Calculated properties

- orthorhombic NiRu2 (Immm, no. 71): DFT (r2SCAN) density 11.45 g/cm³, mean distance to the nearest neighbour 2.594 Å, lattice constant a 2.665 Å, lattice constant b 3.646 Å, lattice constant c 7.785 Å, mean distance from the Ru site to its 12 nearest neighbours 2.613 Å
- monoclinic Zr2NbWC4 (C2/m, no. 12): PET-OMat-S (machine-learned potential) bulk modulus 264 GPa
- In2TaNbP4Cl4, sheet: DFT (PBE) mean distance to the nearest neighbour 2.490 Å, height between the outermost atoms 3.120 Å, lattice constant a 7.298 Å, lattice constant b 13.78 Å, mean distance from the Cl site to its first shell of neighbours 2.709 Å
- NiPS3 (C2/m): rev-vdW-DF2 volume 18.1 Å³/atom
- FeBi (Cmcm): DFT (PBE) (remark: not the ground state; doubtful: the average over energy may be far from the value at the Fermi level itself, and can even change the other way) density of states within about 0.4 eV of the Fermi level 1.232 states/eV per atom
- tetragonal CaMnF4 (I4/mcm, no. 140), biaxially strained by -1.2% in the (001) plane: SevenNet-l3i5 (machine-learned potential) lowest optical phonon at the zone centre (negative if imaginary) -80.00 cm⁻¹
- cubic ordered Si0.625Ge0.375 (P-43m, no. 215), P = 1 GPa: PBE+D2 calculated band gap 0.43 eV
- orthorhombic ordered Zr0.5Ti0.5O2 (Cmmm, no. 65), +1.5% [010] uniaxial strain: DFT (PBEsol) volume 11.7 Å³/atom